Calculated properties

We ran r2SCAN on Zr diffusion along the coincidence interface of Ir(111) with O-terminated α-quartz SiO$_2$(0001) (matched at 13:4 surface cells, rotated by 13.9°, SiO2 strained by -0.4% and -0.4%) (remark: this method missed its lab check; an idealized interface) and found that its Zr_Ir–V_Ir pair migration barrier along [$\bar{1}$01] is 3.23 eV and its Zr_Ir–V_Ir pair migration barrier along [1$\bar{2}$1] is 3.23 eV.